Computed values

amorphous InZnO_x (In/Zn = 1/5), O atom (neighbours Zn at 1.90 Å (which has 4 O), Zn at 1.95 Å (4 O), In at 2.06 Å (5 O); 2.81 Å from the defect) at an O vacancy holding two H (charge 0; as two H on metals; the missing O was bonded to 4 Zn; nearest metals Zn at 1.9 Å, Zn at 1.9 Å, Zn at 2.3 Å, Zn at 2.4 Å and Zn at 3.1 Å)
functional: HSE06 ΔSCF on r²SCAN geometries
remark: not checked against measurements; a learned potential made the glass
O 1s binding energy relative to the average for oxygen in the defect-free film: -0.68 eV